First-principles data

compound; system; functional; remark; result
amorphous InGaZnO4; O atom (bonded to 1 In, 1 Ga and 1 Zn at 1.84 to 2.12 Å), pristine structure from quench run 6; LAK on r²SCAN geometries; "such values missed their lab check; a learned potential made the glass"; oxygen-17 quadrupolar coupling C_Q 3.78 MHz
amorphous phase of In-Ga-Zn-O with 2:1:3 cation stoichiometry; O atom (bonded to 1 In and 3 Zn at 1.99 to 2.17 Å), pristine structure from quench run 2; HSE06 on r²SCAN geometries; "such values missed their lab check; a learned potential made the glass"; oxygen-17 quadrupolar coupling C_Q 3.32 MHz
amorphous In-Ga-Zn oxide (In:Ga:Zn = 4:2:3); O atom (bonded to 3 In at 2.08 to 2.15 Å), defect-free, quenched sample 2; LAK on r²SCAN geometries; "such values missed their lab check; a learned potential made the glass"; oxygen-17 quadrupolar coupling C_Q 4.89 MHz
a-InGaO (In:Ga = 3:1); "O atom (bonded to 4 In; 2.77 Å from the defect) at an O vacancy (charge 0; the missing O was bonded to 3 In; nearest metals In at 1.7 Å, In at 2.0 Å, In at 2.1 Å, In at 3.7 Å and In at 3.7 Å)"; DFT-r2SCAN; "such values missed their lab check; a learned potential made the glass; the structure isn't a minimum in HSE06; it may ionize in a larger cell"; "oxygen-17 quadrupolar coupling C_Q -2.80 MHz; electric field gradient asymmetry parameter 0.40"
amorphous phase of In-Ga-Zn-O with 1:1:2 cation stoichiometry; "O atom (bonded to 2 In and 2 Zn; 2.90 Å from the defect) at an O vacancy (charge 0; the missing O was bonded to 1 In, 1 Ga and 2 Zn; nearest metals Zn at 1.6 Å, Zn at 1.7 Å, In at 2.1 Å, Ga at 2.9 Å and Ga at 3.7 Å)"; HSE06 on r²SCAN geometries; "such values missed their lab check; a learned potential made the glass; includes a lasting rearrangement of the glass"; oxygen-17 quadrupolar coupling C_Q 2.61 MHz
amorphous phase of In-Ga-Zn-O with 1:2:1 cation stoichiometry; "O atom (bonded to 2 In and 1 Ga; 3.81 Å from the defect) (the higher in coupling of 2 such) at an O vacancy holding two H (charge 0; as two H on metals; the missing O was bonded to 3 In; nearest metals In at 2.1 Å, In at 2.1 Å, In at 2.1 Å, Ga at 3.2 Å and Zn at 3.7 Å)"; DFT-r2SCAN; "such values missed their lab check; a learned potential made the glass"; "oxygen-17 quadrupolar coupling C_Q 5.00 MHz; electric field gradient asymmetry parameter 0.62"
amorphous In-Zn oxide (In:Zn = 1:1); "O atom (bonded to 2 In and 2 Zn; to 3 In and 1 Zn without the defect; 2.25 Å from the defect) at an O vacancy holding two H (charge 0; as two H on metals; the missing O was bonded to 2 In and 1 Zn; nearest metals Zn at 1.9 Å, In at 2.0 Å, In at 2.1 Å, In at 3.1 Å and In at 3.4 Å)"; DFT-r2SCAN; "such values missed their lab check; a learned potential made the glass; includes a lasting rearrangement of the glass"; "oxygen-17 quadrupolar coupling C_Q 2.78 MHz; electric field gradient asymmetry parameter 0.48"
amorphous phase of In-Ga-Zn-O with 1:3:2 cation stoichiometry; "O atom (neighbours Ga at 1.85 Å (which has 4 O), Ga at 1.99 Å (4 O), Zn at 1.99 Å (4 O), In at 2.37 Å (5 O); 2.45 Å from the defect) at an O vacancy (charge 0; the missing O was bonded to 2 In and 1 Ga; nearest metals In at 1.6 Å, Ga at 1.9 Å, In at 2.0 Å, Ga at 3.2 Å and Ga at 3.2 Å)"; DFT-r2SCAN; "such values missed their lab check; a learned potential made the glass"; "oxygen-17 quadrupolar coupling C_Q -2.73 MHz; electric field gradient asymmetry parameter 0.84"
amorphous In-Ga oxide (In:Ga = 1:5); "O atom (bonded to 1 In and 2 Ga; 3.15 Å from the defect) at interstitial H (charge +1; as a hydroxyl; nearest metals In at 2.4 Å, Ga at 2.5 Å, In at 2.6 Å, Ga at 3.0 Å and Ga at 3.4 Å)"; HSE06 on r²SCAN geometries; "such values missed their lab check; a learned potential made the glass"; oxygen-17 quadrupolar coupling C_Q -4.08 MHz
amorphous phase of In-Ga-Zn-O with 1:4:1 cation stoichiometry; "O atom (bonded to 2 In and 1 Ga; 2.58 Å from the defect) at interstitial H (charge +1; as a hydroxyl; nearest metals Ga at 2.5 Å, Zn at 2.5 Å, In at 3.0 Å, Ga at 3.4 Å and In at 3.4 Å)"; LAK on r²SCAN geometries; "such values missed their lab check; a learned potential made the glass"; oxygen-17 quadrupolar coupling C_Q 3.94 MHz
amorphous phase of In-Ga-Zn-O with 4:1:1 cation stoichiometry; "O atom (bonded to 4 In; 3.24 Å from the defect) at an O vacancy (charge 0; the missing O was bonded to 3 In; nearest metals In at 1.5 Å, In at 1.9 Å, In at 2.9 Å, In at 3.5 Å and In at 3.7 Å)"; DFT-r2SCAN; "such values missed their lab check; a learned potential made the glass; the structure isn't a minimum in HSE06"; "oxygen-17 quadrupolar coupling C_Q -2.91 MHz; electric field gradient asymmetry parameter 0.72"
amorphous phase of In-Ga-Zn-O with 1:3:6 cation stoichiometry; "O atom (bonded to 2 Ga and 1 Zn; 3.51 Å from the defect) at interstitial H (charge +1; as a hydroxyl; nearest metals Zn at 2.4 Å, Zn at 2.5 Å, Zn at 2.5 Å, Zn at 2.6 Å and Ga at 2.8 Å)"; LAK on r²SCAN geometries; "such values missed their lab check; a learned potential made the glass"; oxygen-17 quadrupolar coupling C_Q 4.57 MHz
amorphous phase of In-Ga-Zn-O with 3:1:1 cation stoichiometry; "O atom (neighbours Zn at 1.99 Å (which has 3 O), In at 2.07 Å (6 O), In at 2.19 Å (6 O), In at 2.47 Å (7 O); 2.87 Å from the defect) at interstitial H (charge -1; as H on metal; nearest metals Zn at 1.6 Å, Zn at 1.7 Å, In at 2.6 Å, In at 2.7 Å and In at 3.5 Å)"; HSE06 on r²SCAN geometries; "such values missed their lab check; a learned potential made the glass; usually not the lowest form at this charge; includes a lasting rearrangement of the glass; the sign means little, as η is near 1"; "oxygen-17 quadrupolar coupling C_Q -3.09 MHz; electric field gradient asymmetry parameter 0.84"
amorphous phase of In-Ga-Zn-O with 2:2:1 cation stoichiometry; "O atom (bonded to 3 In and 1 Ga; to 1 In, 1 Ga and 1 Zn without the defect; 2.49 Å from the defect) at interstitial H (charge -1; as H on metal; nearest metals Ga at 1.8 Å, Zn at 1.9 Å, In at 2.0 Å, Ga at 3.3 Å and Zn at 3.7 Å)"; LAK on r²SCAN geometries; "such values missed their lab check; a learned potential made the glass; usually not the lowest form at this charge"; oxygen-17 quadrupolar coupling C_Q -3.12 MHz
amorphous phase of In-Ga-Zn-O with 3:2:1 cation stoichiometry; O atom (bonded to 2 In and 2 Ga at 1.88 to 2.24 Å), pristine structure from quench run 2; DFT-r2SCAN; "such values missed their lab check; a learned potential made the glass; the sign means little, as η is near 1"; "oxygen-17 quadrupolar coupling C_Q 2.93 MHz; electric field gradient asymmetry parameter 1"
amorphous In-Ga-Zn oxide (In:Ga:Zn = 5:1:3); "O atom (bonded to 2 In and 2 Zn; 3.02 Å from the defect) at interstitial H (charge -1; as a hydroxyl; nearest metals Zn at 2.4 Å, In at 2.5 Å, In at 2.6 Å, In at 2.9 Å and In at 3.1 Å)"; DFT-r2SCAN; "such values missed their lab check; a learned potential made the glass; it may ionize in a larger cell; metals trap two of the electrons, and in HSE06 such forms are almost never as stable as charge +1; includes a lasting rearrangement of the glass"; "oxygen-17 quadrupolar coupling C_Q 3.87 MHz; electric field gradient asymmetry parameter 0.69"
a-GaZnO (Ga:Zn = 2:1); "O atom (bonded to 2 Ga and 1 Zn; 2.82 Å from the defect) at an O vacancy holding one H (charge -1; as H on metal; the missing O was bonded to 3 Ga; nearest metals Ga at 1.8 Å, Ga at 2.4 Å, Ga at 2.5 Å, Ga at 2.6 Å and Zn at 3.0 Å)"; LAK on r²SCAN geometries; "such values missed their lab check; a learned potential made the glass; metals trap two of the electrons, and in HSE06 such forms are almost never as stable as charge +1; the sign means little, as η is near 1"; oxygen-17 quadrupolar coupling C_Q 4.12 MHz
amorphous phase of In-Ga-Zn-O with 3:1:2 cation stoichiometry; "O atom (bonded to 1 In and 2 Ga; 3.95 Å from the defect) at interstitial H (charge -1; as a hydroxyl; nearest metals Zn at 2.5 Å, Ga at 2.6 Å, Zn at 2.6 Å, Zn at 2.6 Å and In at 2.7 Å)"; LAK on r²SCAN geometries; "such values missed their lab check; a learned potential made the glass; it may ionize in a larger cell; metals trap two of the electrons, and in HSE06 such forms are almost never as stable as charge +1; includes a lasting rearrangement of the glass"; oxygen-17 quadrupolar coupling C_Q 5.74 MHz
a-InGaO (In:Ga = 1:2); O atom (bonded to 3 Ga at 1.84 to 1.95 Å), pristine structure from quench run 1; DFT-r2SCAN; "such values missed their lab check; a learned potential made the glass"; "oxygen-17 quadrupolar coupling C_Q 6.61 MHz; electric field gradient asymmetry parameter 0.63"
a-InGaO (In:Ga = 1:1); "O atom (neighbours Ga at 1.79 Å (which has 4 O), Ga at 1.89 Å (3 O), Ga at 2.00 Å (5 O); 2.77 Å from the defect) at an O vacancy holding one H (charge +1; as H on metal; the missing O was bonded to 2 In and 2 Ga; nearest metals In at 2.2 Å, Ga at 2.4 Å, Ga at 2.4 Å, In at 2.8 Å and Ga at 3.4 Å)"; DFT-r2SCAN; "such values missed their lab check; a learned potential made the glass"; "oxygen-17 quadrupolar coupling C_Q 6.05 MHz; electric field gradient asymmetry parameter 0.63"